DFT results

With HISS, we obtain for a tin dopant on a silicon site next to a fluorine dopant on an oxygen site in α-quartz silica (net magnetization 0 μB (q = +1), 1 μB (q = 0), metastable geometry for q = +1) (remark: it has rearranged away from the named sites; such values missed their lab check) an energy released on relaxing charge state +1 from the equilibrium geometry of charge state 0 to its own of 2.08 eV and an energy released on relaxing charge state 0 from the equilibrium geometry of charge state +1 to its own of 2.34 eV. Calculations on a titanium dopant on a hafnium site next to a carbon dopant on an oxygen site in baddeleyite-type hafnium oxide (charge +1, spin 1/2, on the O site with 3 Hf at a mean 2.08 Å, about C1 symmetry, nucleus: O with 2 Hf at 2.01 to 2.02 Å and 1 Ti at 2.23 Å, 2.59 Å from the atom with the most spin) with PBEsol on HSE06 geometries (remark: this charge is never the stable one; the sign means little, as η is near 1) yield a ¹⁷O quadrupole coupling constant of 0.55 MHz.